DFT results

According to PET-OMAD-S (machine-learned potential), zircon-type scandium vanadate (I4_1/amd) has a shear modulus (Hill average) of 43.63 GPa, a Young's modulus (Hill average) of 119.5 GPa, an energy relative to the I41/a structure of -24.33 meV/atom, a Poisson's ratio (Hill average) of 0.369, a longitudinal speed of sound in a polycrystal of 7.433 km/s and a transverse speed of sound in a polycrystal of 3.383 km/s. According to rigid-ion Morse (force field), SrMgO2 (P3121) has a volume of 15.8 Å³/atom. According to r²SCAN, AgCuIn2Te4 (I-42m) (under biaxial strain of -2% in the (001) plane) has a lattice constant a of 6.243 Å, a lattice constant c of 12.98 Å, a density of 5.983 g/cm³, a mean distance to the nearest neighbour of 2.657 Å, a shortest distance from Cu to its first shell of neighbours of 2.571 Å and a longest distance from Cu to its first shell of neighbours of 2.571 Å. According to MS0, AgCu2Ir (P2/m) has a density of states within about 0.2 eV of the Fermi level of 0.706 states/eV per atom and a mean Fermi velocity of 3.808 10⁵ m/s. According to vdW-DF-C09, HfS2 (R-3m) (+0.5% uniaxial strain along [0001]) has an energy relative to the unstrained cell of 0.072 meV/atom and a uniaxial stress, positive in tension of 0.197 GPa. According to rVV10, TaMn4Ru (F-43m) has a formation energy of -0.15 eV/atom. At the HSE06 level, TaZnZr (Imma) shows a density of states within about 0.2 eV of the Fermi level of 0.606 states/eV per atom. According to LAK, HgMgO2 (R-3m) (pressurized to 16 GPa) has a calculated smallest direct gap of 2.855 eV. According to PET-OMat-S (machine-learned potential), YTi2InC (P4/mmm) (remark: without LO-TO splitting) has a highest zone-center phonon frequency of 579 cm-1. At the rMS-RPBEl level, alpha-rhombohedral boron (uniaxially strained by +0.75% along [11-20]) shows a calculated band gap of 1.53 eV. When unstrained B (phase not stated) is measured, the band gap is 1.55 eV (298 K). According to r²SCAN, AlNiSr2 (R3m) has a density of states within about 0.2 eV of the Fermi level of 0.814 states/eV per atom and a mean Fermi velocity of 3.986 10⁵ m/s. According to MS0, Al3CuSi2Y3 (P-62m) has a calculated band gap of 0.00 eV.